Q: What does a collision-limit estimate on CCSD(T)//PBE0-D3(BJ) give for the gas-phase reaction Mo(C2Me2)(CO)5 → Mo(CO)5 + butyne (C2Me2: 2-butyne, butyne: 2-butyne) (remark: not checked against measurements)?
A: The log10 of an upper bound on the high-pressure rate constant in s⁻¹ (200 °C) is 5.7, the log10 of an upper bound on the high-pressure rate constant in s⁻¹ (300 °C) is 7.9 and the log10 of an upper bound on the high-pressure rate constant in s⁻¹ (400 °C) is 9.4.

Q: What does optB88-vdW//rev-vdW-DF2 give for the reaction cyclo[C(CH2CH3)CH2CH2CHCH]* → EtCpH* + H* on Si-terminated CoSi2(111) (EtCpH: 1-ethylcyclopentadiene) (remark: the same calculation in rev-vdW-DF2 missed its lab check)?
A: The activation barrier from the adsorbed reactant is 0.95 eV.

Q: What does RPBE//PBE0-D3(BJ) give for the gas-phase reaction Al(dmap)Cl2 → Al(CH3)Cl2 + CH3N(CH3)CH2CHO (dmap: 1-dimethylamino-2-propoxide) (remark: not checked against measurements)?
A: The reaction enthalpy at 298 K is 205.0 kJ/mol.

Task: estimate the r²SCAN-D4//PBE0-D3(BJ) result for the gas-phase reaction Al(CH3O)(CH3)2 → AlH(CH3)2 + HCHO (remark: the same calculation in ωB97M-V missed its lab check).
Answer: reaction enthalpy at 298 K 234.1 kJ/mol

Q: What does LAK on r²SCAN geometries give for Si3Ge (P-4m2) doped with indium to 2.5×10²⁰ cm⁻³ (0.694% of the silicon sites) (ordered alloy, periodic array of neutral dopants, site beside 2 Si and 2 Ge, at the undoped r2SCAN lattice, site symmetry mm2, no spin-orbit coupling) (remark: not checked against measurements; another form is close in energy, and other methods may prefer it)?
A: The band velocity relative to the undoped band's (corrected for the array's band folding, at the Fermi surface) is 0.92, the spectral weight kept by the unfolded band (at the Fermi surface) is 77 %, the share of the band on In (at the Fermi surface) is 5.5 % and the share of the band on the replaced atom before doping (at the Fermi surface) is 0.5 %.

Q: What does r²SCAN + Boltzmann transport with a constant relaxation time give for SrGaGe (P63/mmc, hexagonal) (r2SCAN-optimized geometry) (remark: this method missed its lab check on Hall coefficients for a constant mean free path; the mean Hall coefficient's sign depends on the scattering that is assumed)?
A: The ordinary weak-field Hall coefficient at 295 K (negative if electron-like) (field along a) is -3.83 ×10⁻¹⁰ m³/C, the ordinary weak-field Hall coefficient at 295 K (negative if electron-like) (field along c) is -2.80 ×10⁻¹⁰ m³/C and the ordinary weak-field Hall coefficient at 295 K (negative if electron-like) (averaged over directions) is -3.49 ×10⁻¹⁰ m³/C.

Task: estimate the transition-state theory on RPBE//r²SCAN+rVV10 result for the etch step (*Si)2SiF2 + H2O(g) → (*Si)SiF2(OH) + *SiH (H2O breaking the Si-Si back bond; once the site has reacted with 1 HF) on mono-H-terminated Si(100)-(2×1) (one H bonded to each dimer atom) (1.18 nm² supercell) (remark: r2SCAN+rVV10 missed its lab check on barriers).
Answer: log10 of the rate of crossing the barrier in s⁻¹ (from the gas at 1 Torr, per free site, 25 °C) -22.9, log10 of the rate of crossing the barrier in s⁻¹ (from the gas at 1 Torr, per free site, 250 °C) -12.3 and log10 of the rate of crossing the barrier in s⁻¹ (from the gas at 1 Torr, per free site, 600 °C) -6.6

Task: estimate the r²SCAN-D4//ωB97X-D3(BJ) result for the gas-phase dissociative electron attachment e⁻ + i-C3F7OCH3 → (CF3)2CFOCH2⁻ (rearranged) + H (parent molecule: heptafluoroisopropyl methyl ether) (remark: not checked against measurements).
Answer: thermochemical threshold energy at 0 K 1.46 eV